[vdW-DF-cx] La3Pt4ZnCd3 in No. 8: density of states within about 0.4 eV of the Fermi energy = 0.542 states/eV per atom
[GGA-PBEsol] In4GaAlN3As3 in No. 8: density of states within about 0.4 eV of the Fermi energy = 0.193 states/eV per atom, mixing energy relative to Ga5AlN3As3 and In5AlN3As3 in the P31m structure = -37.27 meV/atom
[mBEEF] Sc8As3Se4 in No. 12: density of states within about 0.4 eV of the Fermi energy = 0.469 states/eV per atom
[r²SCAN] Pt5S3Se6Te in No. 156, neutral Li_i, 45-atom cell: density of states within about 0.4 eV of the Fermi energy = 0.277 states/eV per atom
[BLYP] Ni2AlO4 in No. 141: density of states within about 0.4 eV of the Fermi energy = 0.531 states/eV per atom, DOS spin polarization near E_F = 76.67 %, largest local spin magnetic moment μ_spin = 1.199 Bohr magnetons
[r²SCAN] PtNiCu2 in No. 139, Rh_Ni, 1 in 8: density of states within about 0.4 eV of the Fermi energy = 1.112 states/eV per atom, DOS spin polarization near E_F = -31.67 %, total spin magnetic moment of the cell = 4.115 Bohr magnetons, largest local spin magnetic moment μ_spin = 0.508 Bohr magnetons
[r2SCAN+SOC] Ta6Nb2CN3 in P2/m, W substituting for Nb, 1 in 4: density of states within about 0.4 eV of the Fermi energy = 0.400 states/eV per atom
[HISS] Fr2KCdF6 in No. 87, neutral Vac_F (site 2 of 2), 30-atom cell (remark: doubtful: a label or description may not fit the structure that was computed): density of states within about 0.4 eV of the Fermi energy = 0.462 states/eV per atom